reaction Ir(CH2CHCCH2)(Cp)* → Ir(Cp)* + CH2CHCCH2* on Ir(111) / rev-vdW-DF2 / Ir-C separation at the saddle point for the dissociating bond: 2.50 angstrom / magnitude of the imaginary vibrational wavenumber at the saddle point, slab kept rigid: 99 cm⁻¹ / net QTAIM charge on the adsorbate in the transition state: 0.03 e / change in forward activation energy on including zero-point energy: -0.02 eV